Simulation summary

Formula; Space group; System; Method; Remark; Result
Si3C; P3m1; +2.4% biaxial strain in the (0001) plane; GFN1-xTB (tight binding); -; "density of states within about 0.4 eV of the Fermi level 0.168 states/eV per atom; energy relative to the unstrained cell 12.90 meV/atom; mean in-plane stress, positive in tension 5.071 GPa"
In3Te4; Fd-3m; -; GGA-PBE; -; density of states within about 0.4 eV of the Fermi level 0.342 states/eV per atom
Zr2TaCo2Si3; Cmc21; -0.8% biaxial strain in the (001) plane; PW91; -; density of states within about 0.4 eV of the Fermi level 0.646 states/eV per atom
Y3ReB7; Cmcm; -0.8% biaxial strain in the (001) plane; GGA-PBEsol; doubtful; density of states within about 0.4 eV of the Fermi level 0.279 states/eV per atom